Calculated properties

## diffusion of the W vacancy along the coincidence interface of tetragonal WSi2(110) with N-terminated TiN(111), 4:9 supercell match, relative rotation 0.2°, with the strain (1.2% and 0.4%) applied to TiN
GGA-PBEsol results
remark: the same calculation in r2SCAN missed its lab check; an idealized interface
segregation energy of the defect from the WSi2 lattice interior (negative = trapped at the boundary): -2.28 eV

## diffusion of the pair of substitutional S and a vacancy on Si sites along the (114)[1-10] symmetric tilt grain boundary in C11b WSi2
GGA-PBEsol results
remark: not checked against measurements
segregation energy of the defect from the WSi2 lattice interior (negative = trapped at the boundary): -2.59 eV